* Au2AgZn (P4/mmm, No. 123), neutral silver-on-gold antisite (Ag_Au), 32-atom cell, from the pure elements: GGA-PBEsol formation energy 0.16 eV
* Fe2NiGa (P4/mmm, No. 123), neutral gallium-on-iron antisite (Ga_Fe), 32-atom cell: GGA-PBEsol mean radial shift ⟨Δr⟩ of the defect's first neighbours (negative if inward) 0.024 Å, maximum atomic displacement in the host lattice 0.077 Å